Within HSE06 hybrid DFT, BaMnB2O5 (P2_1/c) is found to have a theoretical Eg (direct) of 4.26 eV and a theoretical electronic band gap Eg with SOC included of 4.23 eV.

CsNbB2O6 (Pmn21) was studied in DD-r2SCANH with spin-orbit coupling, where its minimum direct energy gap less the fundamental gap with the dielectric-dependent hybrid DD-r²SCANH equals 0.30 eV.

Within r2SCAN meta-GGA, the (1 2 1) face of BaMn4O8 (I4/m) is found to have a surface energy per unit area of 0.66 J m-2.

Sm2Pd4Ga3 (Cmce) was studied in r2SCAN meta-GGA, where its atomic volume equals 18.2 Å³/atom.

Within r2SCAN+rVV10, Li2AuSb (F-43m) is found to have a ΔHf of -0.56 eV atom⁻¹.

Within r2SCAN meta-GGA, RbRu2S2 (I4/mmm) is found to have a ΔHf of -0.69 eV atom⁻¹.

The (0 1 0) face of TaMoS4 (Pm) was studied in r2SCAN+D4, where its electron work function equals 5.16 eV.

Within r2SCAN meta-GGA, the (0 0 1) face of BaNb4O6 (P4/mmm) (slab: large) is found to have a CO adsorption energy using the regularized-restored SCAN (r²SCAN) functional of -0.971 eV.

Zr3GeAs5 (Pm) was studied in r2SCAN meta-GGA, where its compression modulus equals 117 GPa.

Within HSE06 hybrid DFT, La2MgRuO6 (R-3) is found to have a theoretical Eg (direct) of 2.09 eV.

Within HSE06 hybrid DFT, Ba15VGe16Si16 (P1) is found to have a theoretical Eg of 0.46 eV.

LiC5O4NH8 (P1) was studied in r2SCAN+D4, where its ΔHf equals -0.73 eV atom⁻¹.